First-principles data

Within PBEsol, the (100) facet of intermetallic Nb5Fe (space group Cmmm) (4.5 Å thick layer) is found to have a DOS near E_F (about ±0.2 eV) of 1.349 states/eV per atom and a maximum spin magnetic moment on a single atom of 0.000 μ_B.